Simulation summary

We ran HSE06 on r2SCAN geometries on a Ga atom (bonded to 4 O at 1.80 to 1.87 Å) in amorphous InGaZnO4 of low density (5.24 g/cm³) (defect-free, quenched sample 1) (remark: such values missed their lab check; a learned potential made the glass) and found that its ⁷¹Ga quadrupole coupling constant (C_Q) is -14.7 MHz.